DFT results

BaAg2Ga3 (No. 191) by DFT-PBEsol → ρ_0λ along c 12.94 10⁻¹⁶ Ω m², ν (Hill average) 0.290, polycrystalline P-wave velocity 3.813 km/s, polycrystalline transverse sound velocity 2.074 km/s, elastic-constant Debye temperature T_D 250.6 K
SrPtZn2Si (No. 107) by DFT-r2SCAN → ρ_0λ along c 13.17 10⁻¹⁶ Ω m²
AuCu2In (No. 119) by DFT-PBEsol → ρ_0λ along c 9.225 10⁻¹⁶ Ω m²
MoTaV2Ge2 (No. 99) by DFT-PBEsol → ρ_0λ along c 13.55 10⁻¹⁶ Ω m²